Calculations on BaFe<sub>2</sub>P<sub>2</sub> (I4/mmm, No. 139) (10 GPa) with DFT-r2SCAN yield a calculated bandgap energy of 0.0 eV.
With DFT-PBE, we obtain for polarite (BiPd) (+1% uniaxial strain parallel to [100]) a calculated bandgap energy of 0.0 eV. Measurements on unstrained BiPd (orthorhombic, Cmc21) find a band gap of 0 eV (a metal, no gap).